Simulation summary

Formula, Space group, Case, Functional, Result
AlAs, "F-43m, No. 216", "recoil event initiated on the arsenic sublattice, PKA coordinated by 4 Al, 144-atom supercell, 0 K, recoil direction [0.17 -1 0.01], 48° from the direction to a bonded neighbor, impact parameter 1.6 Å with the Al atom 4.4 Å ahead, single trajectory, PKA energy 17.2 eV", r²SCAN molecular dynamics, elapsed time t at peak PE 161.6 fs; recoil atom displacement at peak potential energy 4.62 angstrom; shortest Al-Al interatomic distance in the supercell during the trajectory 2.69 angstrom; minimum Al–As pair separation r_min attained in the simulation box 2.02 angstrom; shortest As-As interatomic distance in the supercell during the trajectory 2.17 angstrom
GaP, "F-43m, No. 216", "recoil event initiated on the phosphorus sublattice, PKA coordinated by 4 Ga, 144-atom supercell, 0 K, recoil direction [0.17 -1 0.01], 48° from the direction to a bonded neighbor, impact parameter 1.6 Å with the Ga atom 4.2 Å ahead, single trajectory, PKA energy 17.2 eV", r²SCAN molecular dynamics, elapsed time t at peak PE 172.8 fs; recoil atom displacement at peak potential energy 5.92 angstrom; shortest Ga-Ga interatomic distance in the supercell during the trajectory 2.52 angstrom; minimum Ga–P pair separation r_min attained in the simulation box 1.85 angstrom; shortest P-P interatomic distance in the supercell during the trajectory 1.81 angstrom
BN, -, "recoil event initiated on the boron sublattice, hexagonal BN structure, atom with 3 N neighbours, 192 atoms at 0 K, lattice from r2SCAN+rVV10, recoil direction [0.37 -1 0.63 0.62] (58° from a bond), passing 0.6 Å from the N atom 4.1 Å along the path, one run with a 39.1 eV recoil", r²SCAN molecular dynamics, elapsed time t at peak PE 56.9 fs; recoil atom displacement at peak potential energy 4.52 angstrom; shortest B-B interatomic distance in the supercell during the trajectory 1.21 angstrom; minimum B–N pair separation r_min attained in the simulation box 1.02 angstrom; shortest N-N interatomic distance in the supercell during the trajectory 2.11 angstrom